Calculated properties

Formula  Space group  Case  Method  Remark  Result
orthorhombic Zn3Sr4Si  Pmm2, No. 25  -  optPBE-vdW  -  D(E) averaged from about 0.2 eV below to about 0.2 eV above EF 0.785 states/eV per atom
orthorhombic TiW5Ta  Fmm2, No. 42  -  r²SCAN+rVV10  -  D(E) averaged from about 0.2 eV below to about 0.2 eV above EF 0.591 states/eV per atom
tetragonal MgCa2GeN  P4/mmm, No. 123  -  HSE06  -  D(E) averaged from about 0.2 eV below to about 0.2 eV above EF 0.301 states/eV per atom; Hill shear modulus 53.24 GPa; VRH Young's modulus 125.8 GPa; C11 125.7 GPa; C12 16.87 GPa; C13 42.02 GPa
monoclinic RhIrSi2  P2_1/m, No. 11  +0.5% biaxial strain parallel to (010)  AM05  doubtful: the average over energy may be far from the value at the Fermi level itself, and can even change the other way  D(E) averaged from about 0.2 eV below to about 0.2 eV above EF 0.333 states/eV per atom
Ta  Im-3m  +2.25% shear strain between [001] and [110]  LDA  -  D(E) averaged from about 0.2 eV below to about 0.2 eV above EF 1.315 states/eV per atom; avg. Fermi velocity vF 6.191 10⁵ m/s; E_strained − E_unstrained 2.369 meV per atom; shear stress 1.863 GPa
rhombohedral Ga3AuZr2  R-3m, No. 166  -  SCAN  -  D(E) averaged from about 0.2 eV below to about 0.2 eV above EF 0.491 states/eV per atom
hexagonal Ir3Cr  P6_3/mmc, No. 194  +2.25% uniaxial deformation along [0001]  MVS  -  D(E) averaged from about 0.2 eV below to about 0.2 eV above EF 0.812 states/eV per atom; spin polarization ratio near the Fermi energy 28.36 %; maximum local spin moment 2.414 μ_B
tetragonal CoPtFe3Mn3  P4mm, No. 99  +1.5% biaxial strain parallel to (001)  PBEsol  doubtful  D(E) averaged from about 0.2 eV below to about 0.2 eV above EF 1.202 states/eV per atom; spin polarization ratio near the Fermi energy 2.68 %; maximum local spin moment 1.974 μ_B; E_strained − E_unstrained 4.846 meV per atom; mean in-plane stress (negative in compression) 4.807 GPa
cubic Au2MnLi  Fm-3m, No. 225  -  PBEsol  -  D(E) averaged from about 0.2 eV below to about 0.2 eV above EF 0.461 states/eV per atom; avg. Fermi velocity vF 7.498 10⁵ m/s; spin polarization ratio near the Fermi energy -33.11 %; maximum local spin moment 3.810 μ_B
K2Cd  P6/mmm  on the lattice of K2Ag  r²SCAN+SOC  doubtful  D(E) averaged from about 0.2 eV below to about 0.2 eV above EF 0.749 states/eV per atom; avg. Fermi velocity vF 4.891 10⁵ m/s
trigonal Pd2LaCaAs2  P-3m1, No. 164  -  PBEsol  -  D(E) averaged from about 0.2 eV below to about 0.2 eV above EF 0.315 states/eV per atom
orthorhombic AlNiIrFe  Pmmm, No. 47  -  MS-B86bl  -  D(E) averaged from about 0.2 eV below to about 0.2 eV above EF 0.586 states/eV per atom; avg. Fermi velocity vF 3.571 10⁵ m/s; spin polarization ratio near the Fermi energy -43.79 %; maximum local spin moment 2.858 μ_B
tetragonal Pd2BaSb2  I4/mmm, No. 139  +2.4% uniaxial deformation along [100]  SCAN  -  D(E) averaged from about 0.2 eV below to about 0.2 eV above EF 0.407 states/eV per atom
trigonal Zn2LaSrSi2  P-3m1, No. 164  +2.25% (0001) biaxial strain, out-of-plane dimension fixed  r2SCAN  -  D(E) averaged from about 0.2 eV below to about 0.2 eV above EF 0.375 states/eV per atom; E_strained − E_unstrained 12.59 meV per atom; mean in-plane stress (negative in compression) 3.800 GPa
WAl2  P6422  -  optB86b-vdW  -  D(E) averaged from about 0.2 eV below to about 0.2 eV above EF 0.749 states/eV per atom
tetragonal LiPt4Sc5  P4/mmm, No. 123  -1.6% biaxial strain parallel to (001)  LDA  -  D(E) averaged from about 0.2 eV below to about 0.2 eV above EF 0.846 states/eV per atom
Co3NiAl2  Cm  -  AM05  -  D(E) averaged from about 0.2 eV below to about 0.2 eV above EF 1.145 states/eV per atom; spin polarization ratio near the Fermi energy -33.97 %; maximum local spin moment 0.923 μ_B
tetragonal InCu6V  P4/mmm, No. 123  -  LDA  not the ground state  D(E) averaged from about 0.2 eV below to about 0.2 eV above EF 0.642 states/eV per atom; spin polarization ratio near the Fermi energy 19.20 %; maximum local spin moment 1.171 μ_B
monoclinic Cu4PtCo3  P2/m, No. 10  -0.8% biaxial strain parallel to (001)  r2SCAN  -  D(E) averaged from about 0.2 eV below to about 0.2 eV above EF 0.620 states/eV per atom; spin polarization ratio near the Fermi energy -54.00 %; maximum local spin moment 1.968 μ_B; E_strained − E_unstrained 0.737 meV per atom; mean in-plane stress (negative in compression) -1.003 GPa
tetragonal IrHf2Ge2  P4/mbm, No. 127  at the lattice parameters of Ta2IrGe2  r2SCAN  -  D(E) averaged from about 0.2 eV below to about 0.2 eV above EF 0.421 states/eV per atom
tetragonal CuAg2Ta  P4/mmm, No. 123  -  HSE06  -  D(E) averaged from about 0.2 eV below to about 0.2 eV above EF 0.395 states/eV per atom; avg. Fermi velocity vF 7.371 10⁵ m/s
orthorhombic NiIrFeNb  Pmmm, No. 47  -1.5% biaxial strain parallel to (001)  TPSS  -  D(E) averaged from about 0.2 eV below to about 0.2 eV above EF 0.485 states/eV per atom; avg. Fermi velocity vF 4.221 10⁵ m/s; spin polarization ratio near the Fermi energy -51.60 %; maximum local spin moment 1.916 μ_B
monoclinic ReMoTiSe6  Cm, No. 8  -3.6% biaxial strain parallel to (010)  rev-vdW-DF2  -  D(E) averaged from about 0.2 eV below to about 0.2 eV above EF 0.272 states/eV per atom; E_strained − E_unstrained 20.50 meV per atom; mean in-plane stress (negative in compression) -4.611 GPa
hexagonal HfZr4SiN2  P-6m2, No. 187  -  LDA  -  D(E) averaged from about 0.2 eV below to about 0.2 eV above EF 0.543 states/eV per atom
rhombohedral GaIn4Sb5  R-3m, No. 166  -  PBEsol  -  D(E) averaged from about 0.2 eV below to about 0.2 eV above EF 0.571 states/eV per atom
orthorhombic PtNi5Si3  Amm2, No. 38  -  HSE06  -  D(E) averaged from about 0.2 eV below to about 0.2 eV above EF 0.168 states/eV per atom
tetragonal ZnHgSnTe3  I4mm, No. 107  under an applied pressure of 1 GPa  PBEsol+D3(BJ)  -  D(E) averaged from about 0.2 eV below to about 0.2 eV above EF 0.382 states/eV per atom
rhombohedral VZrHfTe6  R3, No. 146  -  LDA  -  D(E) averaged from about 0.2 eV below to about 0.2 eV above EF 0.545 states/eV per atom; spin polarization ratio near the Fermi energy 57.74 %; maximum local spin moment 1.372 μ_B
Ru3Ni3Ge2Si2  Cm  -  rev-vdW-DF2  -  D(E) averaged from about 0.2 eV below to about 0.2 eV above EF 0.706 states/eV per atom
Ta4CoFe3  P4/mmm  -  r2SCAN  -  D(E) averaged from about 0.2 eV below to about 0.2 eV above EF 0.667 states/eV per atom; spin polarization ratio near the Fermi energy 66.45 %; Hill shear modulus 76.14 GPa; VRH Young's modulus 204.4 GPa; C11 317.9 GPa; C12 168.5 GPa
cubic GaRhV6  Pm-3, No. 200  -0.75% biaxial strain parallel to (110)  PBEsol  -  D(E) averaged from about 0.2 eV below to about 0.2 eV above EF 1.096 states/eV per atom; E_strained − E_unstrained 1.722 meV per atom; mean in-plane stress (negative in compression) -2.712 GPa
trigonal TiW2Se4Te2  P3m1, No. 156  -  r²SCAN+rVV10  -  D(E) averaged from about 0.2 eV below to about 0.2 eV above EF 0.304 states/eV per atom